- orthorhombic Hf2Pd2Au (0 0 1) (Cmcm), slab thickness = 9.7 Å: HSE03 (remark: doubtful: it includes the strain energy of another functional's geometry) surface energy 1.60 J/m²
- rutile TiO2 (0 0 1) (P42/mnm), slab thickness = 5.9 Å: rigid-ion Morse (force field) (remark: doubtful) surface energy 1.66 J/m² [expt.: TiO2 (rutile, P42/mnm): mean surface energy = 2.2 J/m² (surface enthalpy)]
- monoclinic SrCa4S5 (1 0 0) (C2/m), slab thickness = 11.6 Å: PET-MAD-S 1.6 (machine-learned potential) surface energy 1.32 J/m²
- rhombohedral YRh4Ga2Al (10-10) (R-3m), slab thickness = 3.7 Å: r²SCAN surface energy 1.83 J/m²
- rhombohedral Sc2SbS (11-20) (R3m), slab thickness = 9.3 Å: mBEEF (remark: doubtful: it includes the strain energy of another functional's geometry) surface energy 0.88 J/m²
- orthorhombic Hg2SeTe (1 1 0) (Pmn21), slab thickness = 12.0 Å: PBEsol+D3 (remark: doubtful: it includes the strain energy of another functional's geometry) surface energy 0.46 J/m²
- tetragonal TaCo5Al4 (1 0 1) (P4/mmm), slab thickness = 8.2 Å: mBEEF (remark: doubtful: it includes the strain energy of another functional's geometry) surface energy 2.67 J/m²
- tetragonal HfZr4C4 (1 0 1) (I4/m), slab thickness = 11.8 Å: r2SCAN+SOC (remark: doubtful: it includes the strain energy of another functional's geometry) surface energy 2.44 J/m²
- tetragonal Ni2Si (1 0 0) (P4/nmm), slab thickness = 8.5 Å: r2SCAN+rVV10 surface energy 2.30 J/m²
- orthorhombic KGaH2 (0 0 1) (Cmcm), slab thickness = 18.0 Å: PET-OMat-S (machine-learned potential) surface energy 0.45 J/m²
- monoclinic Mg2ZnN2 (1 0 0) (C2/m), slab thickness = 13.9 Å: BEEF-vdW (remark: doubtful: it includes the strain energy of another functional's geometry) surface energy 1.06 J/m²
- Li2RuSnO6 (Pnn2), (100) surface, 4.9 Å film: GGA-PBEsol surface energy 0.60 J/m²
- tetragonal In2AsSb (1 1 0) (I-42d), slab thickness = 6.7 Å: HSE (remark: doubtful: it includes the strain energy of another functional's geometry) surface energy 0.50 J/m²
- orthorhombic ZrIrAs (1 0 0) (Imm2), slab thickness = 8.3 Å: mBEEF (remark: doubtful: it includes the strain energy of another functional's geometry) surface energy 1.81 J/m²
- orthorhombic Ag2SnTe3 (1 0 0) (Cmc21), slab thickness = 20.2 Å: HSE surface energy 0.12 J/m²
- hexagonal Mg4Rh2SnGe (11-20) (P-6m2), slab thickness = 6.6 Å: r²SCAN surface energy 1.13 J/m²
- rhombohedral Co3Ni2 (0001) (R-3m), slab thickness = 10.0 Å: GGA-PBEsol surface energy 2.25 J/m²
- cubic ScHfRhCo (1 1 0) (F-43m), slab thickness = 8.9 Å: HSE (remark: doubtful: it includes the strain energy of another functional's geometry) surface energy 1.91 J/m²
- tetragonal Zn2GaPN4 (1 0 0) (I-4), slab thickness = 4.5 Å: DFT-LDA (remark: doubtful: it includes the strain energy of another functional's geometry) surface energy 2.59 J/m²
- Ba3GeO (Pnma), (100) surface, 3.8 Å film: HSE (remark: doubtful: it includes the strain energy of another functional's geometry) surface energy 0.50 J/m²
- orthorhombic CaZnIn4 (1 1 0) (Cmcm), slab thickness = 13.0 Å: HSE (remark: doubtful: it includes the strain energy of another functional's geometry) surface energy 0.53 J/m²
- monoclinic Rb2TeO2F4 (1 1 0) (C2/m), slab thickness = 15.6 Å: HSE surface energy 0.16 J/m²
- tetragonal Sc2MoO6 (0 0 1) (P42/mnm), slab thickness = 4.6 Å: r²SCAN surface energy 1.70 J/m²
- triclinic V3W3Mo (1 0 0) (P-1), slab thickness = 9.2 Å: r2SCAN+SOC (remark: doubtful: it includes the strain energy of another functional's geometry) surface energy 3.61 J/m²
- orthorhombic SrSiO3 (0 1 0) (Pna21), slab thickness = 11.3 Å: HSE surface energy 0.60 J/m²
- La2PdGa10 (I4/mmm), (101) surface, 12.9 Å film: vdW-DF3-opt1 (remark: doubtful: it includes the strain energy of another functional's geometry) surface energy 0.99 J/m²
- orthorhombic In5PAs4 (1 0 0) (Imm2), slab thickness = 8.6 Å: MS0 (remark: doubtful: it includes the strain energy of another functional's geometry) surface energy 0.56 J/m²
- rhombohedral Na5HCl4 (11-20) (R-3m), slab thickness = 5.8 Å: PBEsol+D3 (remark: doubtful: it includes the strain energy of another functional's geometry) surface energy 0.56 J/m²
- cubic CrRh3 (1 1 1) (Pm-3m), slab thickness = 6.5 Å: r²SCAN surface energy 2.19 J/m²
- monoclinic Sc2Zr2O7 (1 1 0) (C2/m), slab thickness = 5.3 Å: MACE-MPA-0 (machine-learned potential) surface energy 0.84 J/m²
- rhombohedral Zn4SSe2Te (11-20) (R3m), slab thickness = 6.0 Å: r²SCAN surface energy 0.38 J/m²
- tetragonal CaMg4Ag2 (0 0 1) (P42/mnm), slab thickness = 11.3 Å: HSE (remark: doubtful: it includes the strain energy of another functional's geometry) surface energy 0.80 J/m²